First-principles data

We ran harmonic transition-state theory on RPBE//rev-vdW-DF2 on *Mo(NH)F5 → *MoF5 + *NH on β-Mo2N(001) (Mo/N-terminated) and found that its log10 of the forward rate constant in s⁻¹ at 200 °C is 4.5, its log10 of the forward rate constant in s⁻¹ at 300 °C is 5.8, its log10 of the forward rate constant in s⁻¹ at 400 °C is 6.7 and its log10(k_rev/s⁻¹) at 300 °C, per site at unit coverages is -8.0.
We ran rev-vdW-DF2 on an ordered monolayer of the sulfonic acid C12H26O3S (R-SO3H → RSO3* + H*, R = dodecyl, H* on a surface anion) on pristine (-111) facet of monoclinic-phase ZrO2 (molecular coverage 2.25 nm⁻², 1 per periodic cell) (remark: this kind of calculation missed its lab check) and found that its molecular layer thickness, taken as the vertical distance from the uncoated surface's top atom to the layer's top atom, H not counted is 8.0 Å.
When the reaction Hf(MeCp)2Me(OMe) → C14H19HfO* + H* (by C-H scission; Hf(MeCp)2Me(OMe) = methoxo(methyl)bis(methylcyclopentadienyl)hafnium) at a full inhibitor layer of acetylacetone (enol) (bound by Hacac → C5H7O2* + ½ H2; 2.5 per nm²) on clean ruthenium (0001) surface (simulation cell cross-section 1.57 nm²) is calculated with r2SCAN+rVV10, the reacting C-H distance at the transition state is 1.67 Å, the reacting H-Ru distance at the transition state is 1.69 Å and the reacting C-Ru distance at the transition state is 2.36 Å.
When oxygen-vacancy–nitrogen complex near the interface of an amorphous HfO2 film on amorphous In2O3 (at a depth of 1.3 Å in amorphous In2O3 from interface 1) is calculated with TASK (remark: one site in one model; one charge is only metastable; the glass itself may hold the carrier; includes a wider rearrangement of the stack; an unsure charge correction; the same calculation in HSE06 missed its lab check), the thermodynamic transition level ε(+3/+2) relative to the valence band maximum of amorphous In2O3 is 2.40 eV.
We ran HSE06 hybrid DFT on an interstitial Ar atom (Ar_i) in rutile titanium dioxide and found that its nearest-neighbour Ar–O distance, charge state 0 is 2.35 Å.
When Cl occupying Al sites at the coincidence-lattice interface of Al3Sc(111) against N-terminated TaN(0001) (WC structure) (A = 0.87 nm² per solute, coincidence lattice of 1:4 surface meshes, azimuthal rotation 0°, TaN strained by -1.6% and -1.6%) is calculated with RPBE (remark: the same calculation in r2SCAN missed its lab check; an idealized interface, with no sites tried inside the TaN; the fracture surfaces are metastable; the conductor would break within itself first), the Δ(2γ_int) per solute atom in the Rice-Wang model, solute on the Al3Sc fracture surface (negative = embrittling) is -2.17 eV.
When the gas-phase reaction WOBr2 → WBr2 + O is calculated with r2SCAN-D4//PBE0-D3(BJ) (remark: not checked against measurements; a ground state's spin is unsure), the enthalpy change for the reaction at 298 K is 747.8 kJ mol⁻¹.
When Al(CH3)3F(a) → Al(CH3)2F(a) + CH3(a) at the Al-terminated Al3Ta(110) surface is calculated with optB88-vdW//rev-vdW-DF2 (remark: this method puts whole depositions too far uphill), the ΔE_rxn (species adsorbed separately) is -0.38 eV.
When the band of the twist of GeH2 bonded to two Si (mixed with the wag of GeH2 bonded to two Si; one mode per cell) at the reacting site before the step Cl* + H* → HCl(g) (with one atom from each of two neighbouring top atoms that aren't dimerised (SiH-Cl and GeH-H); each site atom also has an outer H) on (001) face of silicon (2×1 structure, rest of the surface covered with H) (supercell cross-section 2.4 nm²) is calculated with rev-vdW-DF2 (remark: not checked against measurements), the surface-normal component of the infrared intensity per cell is 0.0 km/mol.
When one V atom on a free-standing trigonal-prismatic (1H) MoS2 monolayer lacking one S atom in the upper face and the S atom directly beneath it (adsorption minimum, periodically repeated 79-atom sheet) is calculated with r2SCAN+rVV10, the HOMO energy relative to the vacuum level on the atom's side is -5.43 eV and the lowest unoccupied molecular orbital (LUMO) energy with respect to the vacuum on the atom's side of the sheet is -4.50 eV.
When an O atom (bonded to 2 In and 2 Ga; 3.79 Å from the defect) at interstitial H (charge -1; as a hydroxyl; nearest metals Zn at 2.3 Å, Zn at 2.4 Å, Ga at 2.5 Å, Ga at 2.6 Å and In at 2.6 Å) in amorphous multicomponent oxide with In, Ga and Zn cations in a mole ratio of 3:1:1 is calculated with r2SCAN meta-GGA (remark: such values missed their lab check; a learned potential made the glass; it may ionize in a larger cell; metals trap two of the electrons, and in HSE06 such forms are almost never as stable as charge +1), the ¹⁷O C_Q is -1.99 MHz and the asymmetry η_Q of the quadrupole coupling tensor is 0.81.
When H2(ads) → 2 H(ads) on Ir(111) with 9.7 preadsorbed O atoms per nm² (cell cross-section 1.03 nm^2) is calculated with harmonic transition-state theory on optB88-vdW//rev-vdW-DF2 (remark: the same calculation in rev-vdW-DF2 missed its lab check on clean surfaces' barriers; the barrier may be too high, as the path starts above the reactants' lowest state; a stray imaginary mode, so a lower structure may lie near; the layer rearranges into a higher form than its reference, and a lower one may exist; the search may have missed a lower arrangement of the layer; DFT didn't follow the whole path), the log10 of the forward rate constant in s⁻¹ at 200 °C is 7.2, the log10 of the forward rate constant in s⁻¹ at 300 °C is 8.0, the log10 of the forward rate constant in s⁻¹ at 400 °C is 8.6 and the log10(reaction probability per collision from the gas) at 300 °C, site blocking by the layer ignored is -3.5.
We ran GGA-PBEsol on polar orthorhombic (Pca21) HfO2 with Ca on 6.25% of the cation sites and compensating vacancies on 3.12% of the O sites ((001) film, +2% epitaxial strain, one Hf30Ca2O62 SQS supercell) (remark: not checked against measurements) and found that its calculated E_g (counting any defect levels) is 3.57 eV.
When CaTiO3 perovskite (2 Al_Ti + 1 O vacancy per 8 f.u.) (most stable configuration found, fully relaxed, P1 symmetry, pseudocubic a ≤ b ≤ c) is calculated with r2SCAN+rVV10 (remark: not checked against measurements; includes local shifts around the defects), the avg. Ti polar shift ∥ a is 0.019 Å, the avg. Ti polar shift ∥ b is 0.004 Å and the c component of the average Ti polar displacement is 0.010 Å.
When CH3C(O)CHC(CH2)O adsorbed on Co(0001) is calculated with rev-vdW-DF2, the Bader net charge Q_ads is -1.30 e, the Δφ on adsorption at 0.85 nm² per adsorbate is -0.86 eV and the highest adsorbate normal-mode frequency (harmonic approximation) is 3045 1/cm.
When the Σ11 (332)[1-10] symmetric tilt grain boundary in rock-salt ZrN is calculated with r2SCAN meta-GGA (remark: not checked against measurements; a lower structure may exist), the separation energy per unit area with respect to the crystal's relaxed free surfaces is 3.33 J m⁻².